{"compound": "anatase TiO2:Sc,V (1 Sc and 1 V at Ti sites, 16-formula-unit cell)", "system": "most favorable arrangement found, P1 symmetry, no external stress", "method": "r²SCAN+rVV10", "remark": "not checked against measurements", "min(a, b, c) [Å]": 3.782, "middle lattice parameter [Å]": 3.796, "maximum cell edge length, max(a, b, c) [Å]": 9.522, "cell volume per formula unit [Å3]": 34.18, "max. displacement from ideal site [Å]": 0.23}
{"compound": "α-PbO2-type TiO2 with 4 P for Ti and 1 Ti vacancy in 16 formula units", "system": "most favorable arrangement found, P1 symmetry, no external stress", "method": "r²SCAN+rVV10", "remark": "not checked against measurements; the α-PbO2-type cell is partly reconstructed; the α-PbO2-type cell's phonons weren't tested", "min(a, b, c) [Å]": 4.557, "middle lattice parameter [Å]": 4.874, "maximum cell edge length, max(a, b, c) [Å]": 5.681, "cell volume per formula unit [Å3]": 31.53, "max. displacement from ideal site [Å]": 1.07}
{"compound": "anatase cell of 16 TiO2 units in which tungsten replaces 1 of the titanium atoms and nitrogen replaces 2 of the oxygen atoms", "system": "most stable of the arrangements considered, mechanically free, symmetry Pm", "method": "r²SCAN+rVV10", "remark": "not checked against measurements", "min(a, b, c) [Å]": 3.765, "middle lattice parameter [Å]": 3.817, "maximum cell edge length, max(a, b, c) [Å]": 9.522, "cell volume per formula unit [Å3]": 34.21, "max. displacement from ideal site [Å]": 0.26}